Computed values

compound  symmetry  case  theory  greatest distance moved by any host atom [angstrom]
HfO8Ti2Zr  P2, monoclinic  neutral V_O center (site 2 of 4), periodic cell with 24 atoms  r2SCAN meta-GGA  0.146
Co  Fm-3m, cubic  neutral Co_i center, periodic cell with 27 atoms  DFT (PBEsol)  0.941
Ge3N4  I-43d, cubic  neutral Cu_i center, periodic cell with 28 atoms  DFT (PBE)  0.367
CdMgO3Zn  Cm, monoclinic  neutral Cd_i center, periodic cell with 36 atoms  DFT (PBE)  1.189
C5Ge2Si7  P1, triclinic  neutral V_Si center (site 7 of 7), periodic cell with 28 atoms  DFT (PBE)  0.419
PbHCl  P63/mmc  neutral F interstitial, 24-atom cell  DFT (PBEsol)  1.544
CsCl-type LiHg  Pm-3m  neutral H interstitial, 32-atom cell  r2SCAN meta-GGA  0.310
rutile O2Sn  P4_2/mnm, tetragonal  neutral H_i center, (001)-oriented, in-plane biaxial strain of +2%, supercell size 24 atoms  DFT (PBEsol)  0.354
ordered Hf0.75Zr0.25O2  I-42m, tetragonal  neutral Li_i center, periodic cell with 24 atoms  DFT (PBE)  0.296
PtTe2  P-3m1, trigonal  neutral Pt_i center, periodic cell with 27 atoms  PBE+D3(BJ)  0.208
S4SnZr  P-3m1, trigonal  neutral Zr_i center, periodic cell with 24 atoms  PBE+D3(BJ)  0.372
AlNTi2 MAX phase  -  neutral O_i center, periodic cell with 32 atoms  r2SCAN meta-GGA  0.130
TaNbN  P4/nmm  neutral N interstitial, 24-atom cell  DFT (PBE)  0.266
Sb2Se2Te  R-3m, rhombohedral  neutral H_i center, 35-atom supercell, +1% in-plane biaxial strain, (0001)-oriented in the ordered crystal's frame  PBE+D3(BJ)  0.256
GeO8SiZr2  I-4, tetragonal  neutral O_i center, periodic cell with 24 atoms  DFT (PBEsol)  0.966
ClFPb  Pmmn, orthorhombic  neutral F_i center, (100)-oriented, in-plane biaxial strain of -2%, supercell size 24 atoms  DFT (PBEsol)  0.300